DFT results

1. bond scission in a free RhF(CO)₃ molecule to form RhF(CO)₂ and CO: PBE0-D3(BJ)//ωB97X-D3(BJ) (remark: not checked against measurements) bond dissociation energy at 0 K 1.29 eV
2. the gas-phase dissociation Hf(tBu)(OMe)3 → Hf(OMe)3 + tBu: B2GP-PLYP-D3(BJ)//ωB97X-D3(BJ) (remark: not checked against measurements) bond dissociation energy at 0 K 2.96 eV
3. bond scission in a free AlH₂(NH₃) molecule to form AlH₂ and NH₃: CCSD(T)//ωB97X-D3(BJ) (remark: not checked against measurements) bond dissociation energy at 0 K 0.99 eV
4. reaction LaCl₃(OH₂)(g) → LaCl₂(OH₂)(g) + Cl(g): B2GP-PLYP-D3(BJ)//ωB97X-D3(BJ) (remark: not checked against measurements) bond dissociation energy at 0 K 5.53 eV
5. the gas-phase dissociation SnCl2Br → SnCl2 + Br: r2SCAN-D4//ωB97X-D3(BJ) (remark: not checked against measurements) bond dissociation energy at 0 K 1.54 eV
6. gas-phase dedimerization of (GaI₃)2 to 2 GaI₃: ωB97M-V//ωB97X-D3(BJ) (remark: not checked against measurements) bond dissociation energy at 0 K 0.80 eV
7. reaction CFCl₂I(g) → CFCl₂(g) + I(g): B2GP-PLYP-D3(BJ)//ωB97X-D3(BJ) (remark: not checked against measurements) bond dissociation energy at 0 K 1.81 eV
8. gas-phase dissociation SiCl3(StBu) → SiCl3 + StBu: r2SCAN-D4//ωB97X-D3(BJ) (remark: not checked against measurements) bond dissociation energy at 0 K 3.52 eV
9. gas-phase dissociation IrMeCl2 → IrCl2 + CH3: CCSD(T)//ωB97X-D3(BJ) (remark: not checked against measurements) bond dissociation energy at 0 K 2.35 eV
10. gas-phase dissociation Nb(NtBu)H2 → Nb(NtBu)H + H: ωB97M-V//ωB97X-D3(BJ) (remark: not checked against measurements) bond dissociation energy at 0 K 3.01 eV
11. reaction MoF₃Cl₃(g) → MoF₃Cl₂(g) + Cl(g): B2GP-PLYP-D3(BJ)//ωB97X-D3(BJ) (remark: not checked against measurements) bond dissociation energy at 0 K 1.83 eV
12. gas-phase dissociation GeMe2(vinyl) → GeMe2 + C2H3: r2SCAN-D4//ωB97X-D3(BJ) (remark: not checked against measurements; a structure keeps a stray imaginary mode) bond dissociation energy at 0 K 2.48 eV